DFT results

## Sc2MgMo [Pmmm, no. 47]
DFT (r2SCAN) results
formation enthalpy: 0.09 eV/atom

## BaGa5 [P6/mmm, no. 191]
DFT (r2SCAN) results
formation enthalpy: -0.29 eV/atom

## La4Ir2In5 [P2/m]
DFT (r2SCAN) results
formation enthalpy: -0.67 eV/atom

## TiTa3Nb [C2/m, no. 12]
DFT (r2SCAN) results
formation enthalpy: 0.03 eV/atom

## Mg3RhCu2 [P-3m1, no. 164]
DFT (r2SCAN) results
formation enthalpy: -0.22 eV/atom

## Sc6Ir5Cu [Immm, no. 71]
DFT (r2SCAN) results
formation enthalpy: -0.99 eV/atom

## K3AgCr2O8 [P-3m1, no. 164]
DFT (r2SCAN) results
formation enthalpy: -1.91 eV/atom

## La3GaSe2 [Immm, no. 71]
r²SCAN+rVV10 results
formation enthalpy: -1.74 eV/atom

## C16H12CoO6 [P21/c]
r²SCAN+rVV10 results
formation enthalpy: -0.33 eV/atom

## TiFe22B6 [Fm-3m, no. 225]
DFT (r2SCAN) results
formation enthalpy: -0.15 eV/atom

## Ca3AgC [P-1]
DFT (r2SCAN) results
formation enthalpy: -0.13 eV/atom

## Sc3Au2Sn3 [P-62m, no. 189]
DFT (r2SCAN) results
formation enthalpy: -0.69 eV/atom

## 6H-Ba4Sb2O9
DFT (r2SCAN) results
formation enthalpy: -2.47 eV/atom

## CuAg14Au [Amm2, no. 38]
DFT (r2SCAN) results
formation enthalpy: 0.01 eV/atom

## ordered Ba0.5Ca0.5Se [R-3m, no. 166]
r²SCAN+rVV10 results
formation enthalpy: -2.33 eV/atom

## SrHg2F8 [I422, no. 97]
DFT (r2SCAN) results
formation enthalpy: -2.07 eV/atom